Compound  Space group  System  Functional  Incompressibility [GPa]
monoclinic AuCu3Pd  No. 15  -  PET-MAD-S 1.6 (machine-learned potential)  141
hexagonal Hf2Se  No. 194  -  DFT (PBEsol)  127
rhombohedral AlCdPS  No. 160  -  DFT (r2SCAN)  75
rhombohedral HfI2O  No. 160  -  rev-vdW-DF2  47
orthorhombic FeMn6Pd  No. 25  -  MACE-MPA-0 (machine-learned potential)  113
trigonal As2BeGeNa2  No. 156  -  DFT-LDA  45
ZrTiCo2  P42/mmc  -  EAM (force field)  132
K3MnCl5  I4/mcm  -  hybrid DFT (HSE06)  14
rhombohedral Cl6Na3Sc  No. 148  cell parameters taken from Na3LuCl6  DFT (PBEsol)  18
rhombohedral AlBi2O6Ti  No. 146  -  MACE-MPA-0 (machine-learned potential)  114
L12 Cu3Ag  Pm-3m  -  DFT-LDA  172
tetragonal CuIn2SbSe2  No. 119  -  DFT (r2SCAN)  53